{"formula": "thermal MoF₆–Si₂H₆ ALD cycle for MoSi₂ on the Mo/Si-terminated (110) face of tetragonal MoSi₂", "case": "doses: 10 Pa for 2 s then 100 Pa for 10 s, with 5 s purges", "xc": "a mean-field microkinetic model on RPBE//rev-vdW-DF2 (worse than guessing on published processes)", "remark": "this model missed its lab check; some by-products' volatility is assumed; saturation is unsure, as dense layers rebuild the surface; no growth of MoSi2; that may be false, as this functional puts deposition too far uphill", "net Mo deposition per ALD cycle at 100 °C [atoms/nm²]": 0.14, "net Si deposition per ALD cycle at 100 °C [atoms/nm²]": 0.29}